Computed values

| Crystal | Symmetry | Method | Volume per atom [Å3/atom] |
|---|---|---|---|
| CuAsBrCl$_6$ | P1 | r²SCAN+rVV10 | 27.9 |
| WNi12In3 | P4/mmm | DFT (r2SCAN) | 12.3 |
| La3Ru2Ge4 | C2/m | DFT (r2SCAN) | 22.4 |
| NaSbCl2F4 | P42/m | DFT (r2SCAN) | 20.0 |
| BaHfCl6 | C2/c | r²SCAN+rVV10 | 28.3 |
| Mg2Zn3Ga4 | Fmmm | DFT (r2SCAN) | 17.1 |
| CsBaTaSe$_4$ | P2$_1$/m | r²SCAN+rVV10 | 35.0 |
| ScZr3 | Imm2 | DFT (r2SCAN) | 23.6 |